Simulation summary

- H atom transfer from adsorbed CH3C(CH)CH2 to the Al-terminated RuAl(100) surface, leaving CH3C(C)CH2*: RPBE//rev-vdW-DF2 (remark: not checked against measurements) reaction energy (each species adsorbed separately) 0.56 eV
- interstitial hydrogen in amorphous indium gallium zinc oxide (In:Ga:Zn = 3:1:2), 168-atom supercell, sample 3: HISS (remark: a learned potential made the glass; the activation energy is too high, to judge by measurements; corrected for the glass's own relaxation) long-range migration barrier from the deepest site (charge +1) 1.52 eV
- the sublimation Ti2(OiPr)4Cl4(s) → Ti2(OiPr)4Cl4(g), molecular crystal, space group P21/c, 2 formula units per primitive cell: rev-vdW-DF2 (remark: this method missed its lab check on differences between like compounds; probably too high, as the crystal has no thermal expansion or disorder; a very soft mode may overstate the entropy and pressure) sublimation entropy at 298 K and 1 bar 260 J/(mol K)
- the gas-phase reaction SiF3(acac) → SiF2(acac) + F, acac: acetylacetonato: a collision-limit estimate on r2SCAN-D4//PBE0-D3(BJ) (remark: not checked against measurements) log10 of an upper bound on the high-pressure rate constant in s⁻¹ (200 °C) -36.4, log10 of an upper bound on the high-pressure rate constant in s⁻¹ (300 °C) -27.0, log10 of an upper bound on the high-pressure rate constant in s⁻¹ (400 °C) -20.5
- selenium–antimony neutral-atom pair in isolation, lowest electronic state found, interaction energy divided by the bare nuclear Coulomb repulsion: scalar-relativistic r2SCAN (remark: not checked against measurements) screening function (2.2 Å apart) -0.000264
- Ru2Si (space group No. 62), migration of a lattice Ru atom into a neighboring V_Ru site, jump distance 2.76 Å, (Δx, Δy, Δz) = (-0.18, -0.5, -0.22) fractional, start: Ru on 4c, dNN(Ru-Si) = 2.45 Å, end: Ru on 4c, dNN(Ru-Si) = 2.44 Å: DFT-r2SCAN (remark: not checked against measurements) energy barrier 1.74 eV, energy barrier of the reverse jump 1.55 eV
- fluorine-passivated α-Al2O3(0001) with 10.2 fluorine atoms per nm², reaction Al(C2H5)2* + F* + Zn(C2H5)2(g) → Al(C2H5)3* + ZnF(C2H5)(g) at a top Al atom (originally bonded to 3 F and 3 O), on a reconstructed surface, cell area 1.37 nm²: RPBE//r2SCAN+rVV10 (remark: not checked against measurements; a state may be metastable; the starting site has a lower form; the surface has many rebuilt forms, and lower ones may exist) reaction energy of the ligand's uptake 1.45 eV
- aqueous cleavage of the Si-F bond of Si(SiH3)3-F (a cluster model of silicon after a halogen's etch) by HO2⁻ (keeping its O-O bond), microsolvated by 3 extra waters, 1 mol/L etchant, associative route: LC-ωPBE-D3(BJ)/SMD//B3LYP-D4 (remark: this method missed its lab check) Gibbs energy of the reactant complex relative to the separated reactants (25 °C) 17.5 kJ/mol, Gibbs energy of the first transition state relative to the separated reactants (Si-O forms, 25 °C) 38.5 kJ/mol, Gibbs energy of the intermediate relative to the separated reactants (adduct, 25 °C) -23.8 kJ/mol, Gibbs energy of the second transition state relative to the separated reactants (Si-F breaks, 25 °C) 9.6 kJ/mol, Gibbs energy of the product complex relative to the separated reactants (25 °C) -17.4 kJ/mol